Computed values

[r2SCAN+U] MnGeF4 [Pmn21]: mean combined spin moment of each Mn atom and the polarization it induces = 5 Bohr magnetons
[r2SCAN] IrRuFeTa [Pmmm]: real part of the relative permittivity at 633 nm = 13, imaginary permittivity ε″ at 633 nm = 25
[r2SCAN+rVV10] Y5LaAs6 [C2/m]: single-crystal elastic constant C46 = 19.2 GPa
[HSE06] CuMn3(PO4)4 [Pm]: computed band-gap energy = 0.00 eV
[r2SCAN] Zn4MgY3 [R-3m] (remark: metallic, and in good metals electrons carry most of the heat): Pugh's ratio B/G = 1.75, longitudinal wave velocity = 4.56 km/s, vt = 2.60 km/s, Debye velocity = 2.89 km/s, ΘD = 310 K, lower limit of lattice thermal conductivity = 0.71 W m⁻¹ K⁻¹
[r2SCAN+rVV10] Nd2LiRbSe4 [Cmcm]: nearest-neighbour Li–Se distance = 2.50 Å, nearest-neighbour Nd–Se distance = 2.93 Å, nearest-neighbour Rb–Se distance = 3.39 Å
[r2SCAN] AgPbAsS3 [P21/c]: electron effective mass along a direction 14° from [10−1] = 0.48 mₑ, electron m* (∥ b) = 0.67 mₑ, electron effective mass along a direction 2° from [101] = 1.0 mₑ
[r2SCAN] ScOF [Pnma]: occupation n_3d per Sc atom = 1.1, normalized first moment of the occupied Sc 3d projected density of states about the VBM = -2.20 eV, occupation n_2p per O atom = 5.0, normalized first moment of the occupied O 2p projected density of states about the VBM = -1.03 eV, occupation n_2p per F atom = 5.6, normalized first moment of the occupied F 2p projected density of states about the VBM = -3.33 eV
[r2SCAN] Al4Ga4Zn [I4/mmm]: theoretical density = 5.07 g/cc
[r2SCAN] Pt2AuZn [P4/mmm]: Im ε_inter at ħω = 0.5 eV = 30, Im ε_inter at ħω = 0.75 eV = 21, Im ε_inter at ħω = 1 eV = 18, Im ε_inter at ħω = 1.25 eV = 15, Im ε_inter at ħω = 1.5 eV = 13, Im ε_inter at ħω = 2 eV = 17
[r2SCAN] IrRuP [F-43m]: avg. Bader vol. (Ru) = 14.3 Å³, avg. Bader vol. (Ir) = 17.0 Å³, avg. Bader vol. (P) = 10.9 Å³
[r2SCAN+rVV10] C8H6N4 [P-1]: electron effective mass along a direction 2° from [100] = 5.1 mₑ
[r2SCAN+rVV10] C20H12ClNO4S [P-1]: formation energy relative to the convex hull = 271 meV/atom, energy of cohesion = 5.37 eV/atom, theoretical density = 1.64 g/cc
[r2SCAN] Ir2GaBa5O11 [Pnma]: nearest-neighbour Ga–O distance = 1.80 Å, nearest-neighbour Ir–O distance = 1.92 Å, nearest-neighbour Ba–O distance = 2.50 Å
[r2SCAN] Ga2Zn4Ca3 [C2/m]: real part of the relative permittivity at 633 nm = -8.9, imaginary permittivity ε″ at 633 nm = 18
[r2SCAN] chalcopyrite BeSiAs2: K0 = 84 GPa
[r2SCAN+rVV10] K2CuGa3Se6 [C2/c]: formation energy relative to the convex hull = 0.0 meV/atom, energy of cohesion = 3.55 eV/atom, theoretical density = 4.43 g/cc
[r2SCAN] PtPd6Ba2Si [C2/m]: real part of the relative permittivity at 633 nm = 2.3, imaginary permittivity ε″ at 633 nm = 21
[r2SCAN] NaSrYH6 [P3]: dE_g/dP = 16.2 meV/GPa, computed bandgap volume deformation potential αV = -0.67 eV, computed volume deformation potential of the minimum direct band gap = -1.41 eV, bulk modulus of elasticity = 41.1 GPa
[r2SCAN] AlZr2N MAX phase: Im ε_inter at ħω = 0.5 eV = 25, Im ε_inter at ħω = 0.75 eV = 18, Im ε_inter at ħω = 1 eV = 24, Im ε_inter at ħω = 1.25 eV = 27, Im ε_inter at ħω = 1.5 eV = 20, Im ε_inter at ħω = 2 eV = 17
[r2SCAN+rVV10] Pu2AgKCl8 [P2/m]: volume per atom = 29.4 Å³ per atom
[r2SCAN] InLa2 [Pnma]: electronic DOS at the Fermi energy = 0.98 per eV per atom
[r2SCAN] Nd3RuO7 [Amm2] (remark: 4f levels left out): formation energy relative to the convex hull = 0.0 meV/atom, theoretical density = 6.97 g/cc, total magnetization excluding 4f moments = 0.00 μB per formula unit
[r2SCAN+rVV10] C10H12Cl2N2Si [C2/c]: Vzz(Cl) = 12.6 ×10²¹ V/m², Cl-site field-gradient asymmetry parameter = 0.05, Cl quadrupolar coupling constant CQ (absolute value) = 25.0 MHz, highest Cl NQR frequency = 12.5 MHz
[r2SCAN+U shifted to the HSE06 gap] NaLi2CoCO7P [P2_1]: refractive index n (λ → ∞) = 1.62, ε∞ = 2.62, 589 nm refractive index = 1.63, zero-frequency electronic birefringence Δn(0) = 0.082, Δn at 589 nm = 0.086, Abbe number Vd = 61
[r2SCAN] In3Pt2IrY3 [P-62m]: density of states at the Fermi level with spin-orbit coupling = 0.71 per eV per atom
[r2SCAN+rVV10] Bi2Pd2Ba [I4/mmm]: computed band-gap energy (incl. SOC) = 0.00 eV
[r2SCAN] Ir2Nb2Y [I4/mmm]: resistivity × MFP, worst axis = 16.0 ×10⁻¹⁶ Ω m²
[r2SCAN] BaTa2O11As2 [R-3m]: hole effective mass in the ab plane = 3.7 mₑ, hole mass parallel to the c-axis = 3.1 mₑ
[r2SCAN] CaMnB4 [Cmmm]: Vzz(Ca) = 0.86 ×10²¹ V/m², Ca-site field-gradient asymmetry parameter = 0.39, Ca quadrupolar coupling constant CQ (absolute value) = 0.846 MHz, highest Ca NQR frequency = 0.179 MHz, Vzz(Mn) = 4.09 ×10²¹ V/m², Mn-site field-gradient asymmetry parameter = 0.14
[HSE06] TiBa4Sb4 [P4_2/nmc]: computed Eg^dir = 1.12 eV, computed band-gap energy (incl. SOC) = 0.92 eV, computed SOC-corrected minimum direct gap = 0.95 eV
[r2SCAN] TaScC2 [R-3m]: nearest-neighbour Ta–C distance = 2.22 Å, nearest-neighbour Sc–C distance = 2.32 Å